hexagonal SeTe3W2 (P-6m2), P3m1 order with 0% unlike pairs by PBE (remark: doubtful: it includes the strain energy of another functional's geometry) → E − E(P3m1 order, 7% unlike pairs) 1.967 meV/atom